DFT-r2SCAN predicts that a free-standing (001) nanofilm (thickness 0.59 nm) of tantalum monoarsenide [I4_1md, no. 109] (4 atomic layers thick, inequivalent surfaces, Ta-terminated top covered by an ordered oxygen overlayer at 8.4 atoms nm⁻²) has a density of states at the Fermi energy per conductor atom of 0.316 states/(eV atom).

DFT-r2SCAN gives an O atom (bonded to 1 Ga and 3 Zn at 1.87 to 2.06 Å) in amorphous In-Ga-Zn oxide (In:Ga:Zn = 1:1:2) (defect-free, quenched sample 7) (remark: such values missed their lab check; a learned potential made the glass) a nuclear quadrupole coupling constant C_Q of ¹⁷O of -2.89 MHz and an asymmetry parameter η of the electric field gradient tensor of 0.55.

DFT-PBEsol predicts that Ruddlesden-Popper Sr5Ti4O13 with 1 La_Sr + 1 Na_Sr in a supercell of 2 formula units (lowest-energy ordering found, stress-free, space group P1, RP reference cell with a ≤ b) (remark: not checked against measurements; functionals disagree on whether it's polar; the cell is polar, so this may be a frozen ferroelectric's response; its symmetry isn't settled; includes local shifts around the defects) has a formal-charge ionic polarization of 6.7 μC/cm².

DFT-HSE06 predicts that Al on Zr's site next to La on Zr's site in HfZrO4 [Pc] (polar orthorhombic phase, Hf and Zr in alternate (001) planes, charge -1, spin 1/2, about C1 symmetry, nucleus: Zr with 7 O at 2.06 to 2.22 Å, 2.15 Å from the atom with the most spin) (remark: this charge is never the stable one; the isotropic part lacks core polarization) has a Zr-91 spin-dipolar hyperfine constant A_dip (A∥ = A_iso + 2A_dip) of 0.21 MHz.